Task: estimate the LAK on r2SCAN geometries result for an H atom (neighbours Ga at 1.68 Å (which has 3 O), In at 1.92 Å (5 O); nearest O at 2.46 and 2.74 Å; H at 2.17 Å) at an O vacancy holding two H (charge 0; as two H on metals; the missing O was bonded to 2 In and 2 Ga; nearest metals Ga at 1.6 Å, Ga at 1.9 Å, In at 2.9 Å, In at 3.4 Å and In at 3.5 Å) in amorphous In-Ga-Zn-O (In:Ga:Zn = 3:2:1) (remark: such values missed their lab check, which had only other elements; a learned potential made the glass; includes a lasting rearrangement of the glass).
Answer: quadrupole coupling C_Q of ²H 0.066 MHz and field-gradient asymmetry η 0.29